a-HfO2 slab with 6.7 surface OH per nm², reaction O-H* + Hf(NMe2)4 → O-Hf(NMe2)3* + HNMe2 (Hf(NMe2)4 = tetrakis(dimethylamido)hafnium) at a full inhibitor layer of HCOOH (bound by HCOOH + OH* → CHO2* + H2O; 6.7 per nm²), less one molecule per cell,, 1.19 nm² cell / HSE06-D3(BJ)//r2SCAN+rVV10 (remark: not checked against measurements; a lower path may exist; an unconfirmed saddle; one patch of a glass that a learned potential made; other bonds change too; the inhibitors move aside, over an unknown barrier) / transition-state level, with the zero of energy at the separated reactants: -1.00 eV / Ea from the adsorbed state: 0.29 eV
pristine TiN(100), reaction RuCpEt(CO)2 → Ru(C5H5)Et(CO)* + CO* (RuCpEt(CO)2 = dicarbonyl(cyclopentadienyl)(ethyl)ruthenium) at a full inhibitor layer of aniline (bound by aniline → C6H6N* + ½ H2; 4.5 per nm²), less one molecule per cell,, 1.78 nm² cell, gas at 10 Pa / transition-state theory on rev-vdW-DF2//r2SCAN+rVV10 (remark: not checked against measurements; from a constrained structure, not a true saddle; with estimated vibrations) / log10 of the first-order rate constant for reaction of the adsorbed species, in s⁻¹, at 250 °C: -8.1
bare Ru(0001) slab, reaction Co(CO)3(NO) → Co(CO)3* + NO*, 1.01 nm² cell, gas at 10 Pa / transition-state theory on optB88-vdW//r2SCAN+rVV10 (remark: r2SCAN+rVV10 missed its lab check on sticking probabilities; the saddle may be that of another motion) / log10 of the first-order rate constant for reaction of the adsorbed species, in s⁻¹, at 250 °C: 8.8
bare W(110) slab, reaction [C4H9S]* + WF6 → F* + [C4H9S]WF5* at a full inhibitor layer of butanethiol (bound by BuSH → C4H9S* + ½ H2; 6.1 per nm²), 1.48 nm² cell, gas at 10 Pa / transition-state theory on rev-vdW-DF2//r2SCAN+rVV10 (remark: not checked against measurements; a higher saddle may lie on the way; an inhibitor lifts off the surface, over an unknown barrier; from a constrained structure, not a true saddle; includes a rearrangement of the surface; the adsorbed precursor is ionized, so this holds only at about one per cell; the product can fall back, so it assumes a further step that takes 1 s; the top may be a constrained point on the way into the layer; with estimated vibrations) / log10 of the net rate per site in s⁻¹ at 250 °C, for this reaction in the absence of competing ones: -18.7 / log10 of the net rate per site in s⁻¹ at 400 °C, for this reaction in the absence of competing ones: -17.6 / log10 of the net rate per site in s⁻¹ at 550 °C, for this reaction in the absence of competing ones: -16.9